ωB97X-D3(BJ) (ωB97X-V for some structures) predicts that the gas-phase reaction Ru(cymene) + Si(OH)3(Si(OH)3) → Ru(Si(OH)3)2(cymene) (second reactant: a molecular model of an oxygen vacancy, which is an Si-Si bond; surface modeled: silica; cymene: p-cymene) (remark: the new group bends back onto the metal, which a surface may not allow) has a reaction entropy at 298 K and 1 bar of -244.2 J/(mol K) and a zero-point contribution to the reaction enthalpy of 17.1 kJ/mol.
ωB97X-D3(BJ) gives the gas-phase proton-transfer reaction SiBr(NH2)3 + NH3 → Si(NH2)4 + HBr a reaction entropy at 298 K and 1 bar of -24.8 J/(mol K) and a zero-point contribution to the reaction enthalpy of -6.3 kJ/mol.
ωB97X-D3(BJ) gives the gas-phase reaction MoO2(acac)2 + cyclo[NHSiH2NHSiH2] → MoO2(cyclo[NSiH2NHSiH2])(acac) + Hacac (second reactant: a molecular model of a silazane ring of two Si; surface modeled: silicon nitride; Hacac: acetylacetone (enol), acac: acetylacetonate) (remark: a structure keeps a stray imaginary mode) a reaction entropy at 298 K and 1 bar of 25.0 J/(mol K) and a zero-point contribution to the reaction enthalpy of 1.9 kJ/mol.
ωB97X-D3(BJ) predicts that the gas-phase formation of YCl2I and AlClI2 from YCl3 and AlI3 via ligand exchange has a reaction entropy at 298 K and 1 bar of 18.2 J/(mol K) and a zero-point contribution to the reaction enthalpy of 0.6 kJ/mol.
ωB97X-D3(BJ) gives the gas-phase proton-transfer reaction SiH2(OCH3)2 + H2 → SiH3OCH3 + CH3OH a reaction entropy at 298 K and 1 bar of 44.9 J/(mol K) and a zero-point contribution to the reaction enthalpy of 15.5 kJ/mol.
ωB97X-D3(BJ) predicts that the gas-phase abstraction Ta(CH3)3Cl2 + O → Ta(CH2)(CH3)2Cl2 + OH has a reaction entropy at 298 K and 1 bar of 39.3 J/(mol K) and a zero-point contribution to the reaction enthalpy of -12.5 kJ/mol.
ωB97X-D3(BJ) gives the gas-phase proton-transfer reaction NbBr5 + HCOOH → Nb(HCOO)Br4 + HBr a reaction entropy at 298 K and 1 bar of -24.1 J/(mol K).
ωB97X-D3(BJ) gives the gas-phase proton-transfer reaction InH2(CH3) + H2 → InH3 + CH4 a reaction entropy at 298 K and 1 bar of -7.9 J/(mol K) and a zero-point contribution to the reaction enthalpy of 12.7 kJ/mol.
PBE0-D3(BJ) predicts that the gas-phase reaction Y(OMe)3 + H2O → Y(OH)(OMe)2 + MeOH (remark: not checked against measurements) has a reaction entropy at 298 K and 1 bar of 20 J/(mol K).
ωB97X-D3(BJ) predicts that the gas-phase proton-transfer reaction RuF5 + CH3OH → Ru(CH3O)F4 + HF has a reaction entropy at 298 K and 1 bar of -17.4 J/(mol K) and a zero-point contribution to the reaction enthalpy of -5.7 kJ/mol.
ωB97X-D3(BJ) gives the gas-phase abstraction Cu(hfac)(vtms) + H → Cu(Si(CH2)(CH3)2(CHCH2))(hfac) + H2 (hfac: hexafluoroacetylacetonate, vtms: vinyltrimethylsilane, SiC5H12) a reaction entropy at 298 K and 1 bar of 22.6 J/(mol K) and a zero-point contribution to the reaction enthalpy of -6.4 kJ/mol.
ωB97X-D3(BJ) predicts that the vapor-phase oxidative addition (OA) step IrH(CO)3 + CH3OH → IrH2(CH3O)(CO)3 has a reaction entropy at 298 K and 1 bar of -173.9 J/(mol K) and a zero-point contribution to the reaction enthalpy of 2.7 kJ/mol.
ωB97X-D3(BJ) predicts that the gas-phase abstraction W(CH3)6 + Cl → W(CH2)(CH3)5 + HCl (remark: a species has a lower, rearranged form) has a reaction entropy at 298 K and 1 bar of 46.4 J/(mol K) and a zero-point contribution to the reaction enthalpy of -19.9 kJ/mol.
ωB97X-D3(BJ) gives the gas-phase abstraction Hf(N(CH3)2)3Cp + OH → Hf(CH3NCH2)(N(CH3)2)2Cp + H2O a reaction entropy at 298 K and 1 bar of -1.0 J/(mol K) and a zero-point contribution to the reaction enthalpy of 0.4 kJ/mol.
ωB97X-D3(BJ) gives the gas-phase ligand exchange Ir(C2H4)2Cp + Al(CH3)3 → Ir(C2H4)2(CH3) + Al(CH3)2Cp a reaction entropy at 298 K and 1 bar of 14.7 J/(mol K).
ωB97X-D3(BJ) predicts that gas-phase silyl group transfer between RuF5 and SiH2Cl2 producing Ru(SiHCl2)F4 and HF (remark: a species has a lower, rearranged form) has a reaction entropy at 298 K and 1 bar of -7.5 J/(mol K) and a zero-point contribution to the reaction enthalpy of -2.1 kJ/mol.